Calculated properties

r²SCAN ΔSCF on r²SCAN+rVV10 geometries gives a C atom (in a molecule with no bond to the surface; bonded to 3 H and C; one of 12 alike) of intact adsorbed Hf(OtBu)4 on (0001)-oriented α-Al2O3 with its surface hydroxylated to 15.3 bridging OH per nm² (adsorbed at a surface density of 0.73 × 10¹⁴ per cm²) (remark: its lab check passed, but had no case like this) a C 1s BE (vs. E_vac of the adsorbate-free surface, one-point calibration to experiment) of 289.22 eV. HSE06 ΔSCF on r²SCAN+rVV10 geometries predicts that a C atom (in C5CrO5; bonded to O and Cr; C-O 1.15 Å, C-Cr 1.84 Å) of the adsorbed product of the step Cr(CO)6 → Cr(CO)5* + CO on hydroxylated m-HfO2(-111) with terminal and bridging OH coverages of 2.3 and 2.3 nm⁻² (adsorbed at a surface density of 0.76 × 10¹⁴ per cm²) (remark: its lab check passed, but had no case like this; the product may have lower forms; less sure, as electrons probably drifted into a level that the hole pulls down) has a C 1s BE (vs. E_vac of the adsorbate-free surface, one-point calibration to experiment) of 292.21 eV. HSE06 ΔSCF on r²SCAN+rVV10 geometries gives a C atom (in a molecule with no bond to the surface; bonded to 2 H, C and Si) of intact adsorbed (3-aminopropyl)triethoxysilane on low-cristobalite SiO2 (101) facet carrying trimethylsilyloxy groups at 2.4/nm² and OH at 2.4/nm² (adsorbed at a surface density of 0.61 × 10¹⁴ per cm²) (remark: its lab check passed, but had no case like this; one of several forms of this termination) a C 1s BE (vs. E_vac of the adsorbate-free surface, one-point calibration to experiment) of 289.06 eV. r²SCAN ΔSCF on r²SCAN+rVV10 geometries gives a C atom (bonded to 3 H and C; one of 2 alike) of intact adsorbed AlMe2(OiPr) on hydroxylated monoclinic ZrO2(-111) surface (4.5 bridging OH/nm²) (adsorbed at a surface density of 0.75 × 10¹⁴ per cm²) (remark: its lab check passed, but had no case like this; a bond of the surface opens) a C 1s BE (vs. E_vac of the adsorbate-free surface, one-point calibration to experiment) of 289.28 eV. RPBE ΔSCF on r²SCAN+rVV10 geometries predicts that a C atom (bonded to 2 H and 2 C; one of 4 alike) of intact adsorbed HexSH on clean Cu(111) surface (adsorbed at a surface density of 0.67 × 10¹⁴ per cm²) (remark: its lab check passed, but had no case like this) has a C 1s binding energy (referenced to the Fermi level, calibrated to one measured line) of 284.58 eV. PBEsol ΔSCF on r²SCAN+rVV10 geometries predicts that a C atom (in C16H40N4Ta, which has no bond to the surface; bonded to N and 3 C) of reacted Ta(NtBu)(NEt2)3 (turned into C16H40N4Ta (with H from the slab, with no bond to the surface)) on H-covered Ru(0001) (θ = 1 ML, fcc sites) (adsorbed at a surface density of 0.63 × 10¹⁴ per cm²) (remark: its lab check passed, but had no case like this; other products may be lower; the hole is probably overscreened in this small cell; a charge-transfer final state, so the main line may lie higher) has a C 1s binding energy (referenced to the Fermi level, calibrated to one measured line) of 287.54 eV.